Computed values

CrB-type CaSi (space group No. 63), (0 0 1) facet, 7.7 Å film
functional: RPBE
mean density of states in a window of roughly ±0.2 eV centred on EF: 0.487 states/eV per atom

HfO₄Ta (space group No. 166)
functional: PBE
mean density of states in a window of roughly ±0.2 eV centred on EF: 0.881 states/eV per atom

Al₂Ti (space group No. 63), (0 0 1) facet, 9.4 Å film
functional: LDA
mean density of states in a window of roughly ±0.2 eV centred on EF: 0.821 states/eV per atom

rhombohedral perovskite CuLaO₃, (112̄0) facet, 11.0 Å film
functional: r2SCAN
remark: doubtful: the cells may differ in a second way, such as a distortion that only some of them made, so their differences needn't come from the stated change
mean density of states in a window of roughly ±0.2 eV centred on EF: 0.310 states/eV per atom

BaPtSi3 (space group I4mm), (100) surface, 8.8 Å film
functional: r2SCAN
remark: doubtful
mean density of states in a window of roughly ±0.2 eV centred on EF: 0.359 states/eV per atom

Ge₂TiZr (space group No. 187), (112̄0) facet, 4.0 Å film
functional: PBE
mean density of states in a window of roughly ±0.2 eV centred on EF: 1.050 states/eV per atom

tetragonal BCr (space group No. 141), (1 1 0) facet, 6.1 Å film
functional: revPBE
remark: doubtful
mean density of states in a window of roughly ±0.2 eV centred on EF: 0.750 states/eV per atom

hcp Rh, (0001) facet, 6.6 Å film
functional: revPBE
mean density of states in a window of roughly ±0.2 eV centred on EF: 2.308 states/eV per atom

B₂CoFe (space group No. 38)
functional: PBE
mean density of states in a window of roughly ±0.2 eV centred on EF: 0.634 states/eV per atom
Fermi-surface average of vF: 2.047 10⁵ m/s
spin polarization near the Fermi level: -33.07 %
max. atomic spin moment ms: 1.018 μ_B

Al₄Ni₃ (space group No. 12), (0 0 1) facet, 9.1 Å film
functional: PBE
remark: doubtful
mean density of states in a window of roughly ±0.2 eV centred on EF: 0.556 states/eV per atom

Au₄MnSc (space group No. 12), (0 1 0) facet, 7.2 Å film
functional: LDA
mean density of states in a window of roughly ±0.2 eV centred on EF: 0.595 states/eV per atom
spin polarization near the Fermi level: -11.91 %
max. atomic spin moment ms: 3.954 μ_B

Fe₃Si (space group No. 225), (1 1 0) facet, 5.9 Å film
functional: PBEsol
remark: doubtful
mean density of states in a window of roughly ±0.2 eV centred on EF: 0.920 states/eV per atom
spin polarization near the Fermi level: -35.77 %

Sc3CoC4 (space group Immm), (100) surface, 6.8 Å film
functional: PBEsol
mean density of states in a window of roughly ±0.2 eV centred on EF: 0.746 states/eV per atom

NiPd (space group No. 12), (1 0 0) facet, 12.8 Å film
functional: LDA
mean density of states in a window of roughly ±0.2 eV centred on EF: 1.685 states/eV per atom
spin polarization near the Fermi level: -78.47 %
max. atomic spin moment ms: 0.847 μ_B

hcp Co (space group P63/mmc), (0001) surface, 12.1 Å film
functional: LDA (VWN)
mean density of states in a window of roughly ±0.2 eV centred on EF: 0.913 states/eV per atom
spin polarization near the Fermi level: -64.25 %
max. atomic spin moment ms: 1.736 μ_B

HfSeTe (space group No. 156), atomically thin sheet, 3 layers
functional: optB88-vdW
mean density of states in a window of roughly ±0.2 eV centred on EF: 0.190 states/eV per atom

Cu₂Ni (space group No. 71), (1 0 0) facet, 5.0 Å film
functional: PBEsol
mean density of states in a window of roughly ±0.2 eV centred on EF: 1.147 states/eV per atom

LaAlGe (space group I41md), (110) surface, 6.2 Å film
functional: PBE
mean density of states in a window of roughly ±0.2 eV centred on EF: 0.430 states/eV per atom

Ga₂Pd₂Sm (space group No. 139), (1 0 0) facet, 4.1 Å film
functional: LDA
remark: doubtful
mean density of states in a window of roughly ±0.2 eV centred on EF: 2.479 states/eV per atom

NaSbZn (space group No. 129)
functional: PBE
mean density of states in a window of roughly ±0.2 eV centred on EF: 0.110 states/eV per atom

CNNbTa (space group No. 160)
functional: RPBE
mean density of states in a window of roughly ±0.2 eV centred on EF: 0.295 states/eV per atom
Fermi-surface average of vF: 7.882 10⁵ m/s

C₅Mo₄W (space group No. 38)
functional: PBE
mean density of states in a window of roughly ±0.2 eV centred on EF: 0.199 states/eV per atom

Cu₃Ni₂ (space group No. 12), (0 0 1) facet, 4.0 Å film
functional: PBE
remark: doubtful
mean density of states in a window of roughly ±0.2 eV centred on EF: 1.491 states/eV per atom
spin polarization near the Fermi level: -66.61 %

MoTe₈Zr (space group No. 89), (1 0 0) facet, 12.9 Å film
functional: vdW-DF-C09
mean density of states in a window of roughly ±0.2 eV centred on EF: 0.654 states/eV per atom

TaSn2S5Se (space group Cm), sheet, 2 layers
functional: PBE
mean density of states in a window of roughly ±0.2 eV centred on EF: 0.197 states/eV per atom

SnCuO2 (space group Cm)
functional: rev-vdW-DF2
mean density of states in a window of roughly ±0.2 eV centred on EF: 0.303 states/eV per atom

tetragonal AsMn₂
functional: PBEsol
mean density of states in a window of roughly ±0.2 eV centred on EF: 0.543 states/eV per atom
spin polarization near the Fermi level: -46.89 %
max. atomic spin moment ms: 3.025 μ_B
experimental value: ordered moment = 3.7 μB (Cu2Sb (C38) type, for Mn, 298 K, A site, neutron diffraction)

C₃Ge₄Si (space group No. 156), (112̄0) facet, 8.4 Å film
functional: PBEsol
mean density of states in a window of roughly ±0.2 eV centred on EF: 0.292 states/eV per atom

Cu₂MnSn (space group No. 40), (1 0 0) facet, 6.4 Å film
functional: PBEsol
remark: not the ground state
mean density of states in a window of roughly ±0.2 eV centred on EF: 0.791 states/eV per atom
spin polarization near the Fermi level: -28.32 %
max. atomic spin moment ms: 3.526 μ_B

AuIn (space group No. 123), (1 1 0) facet, 10.4 Å film
functional: PBEsol
remark: doubtful
mean density of states in a window of roughly ±0.2 eV centred on EF: 0.291 states/eV per atom

hcp Pd, (0001) facet, 18.5 Å film
functional: PBEsol
mean density of states in a window of roughly ±0.2 eV centred on EF: 2.433 states/eV per atom

CoFe₅Ni₂ (space group No. 35), (0 1 0) facet, 5.8 Å film
functional: PBEsol
mean density of states in a window of roughly ±0.2 eV centred on EF: 1.010 states/eV per atom
spin polarization near the Fermi level: -56.42 %
max. atomic spin moment ms: 2.891 μ_B